Simulation summary

amorphous InGaZnO4 (cooled at 3 K/ps), In atom (bonded to 6 O; 3.32 Å from the defect) at an O vacancy holding one H (charge +1; as H on metal; the missing O was bonded to 3 In and 1 Zn; nearest metals Zn at 2.0 Å, In at 2.0 Å, In at 2.7 Å, In at 3.1 Å and Ga at 3.3 Å) by LAK on r²SCAN geometries (remark: such values missed their lab check, which had only other elements; a learned potential made the glass) => nuclear quadrupole interaction constant C_Q(¹¹⁵In) -198 MHz